DFT results

We ran r²SCAN+rVV10 on isolated V atom on substrate-free 1T-ZrS2 single layer with a cross-layer S vacancy pair on nearest-neighbour top and bottom sites (adatom at its binding site) and found that its QB(V) is 1.02 e, its Hirshfeld spin moment of V is 1.94 μB, its total magnetization is 3 μB, its shortest V–S distance d_min is 2.29 angstrom and its shortest V–Zr distance d_min is 2.92 angstrom.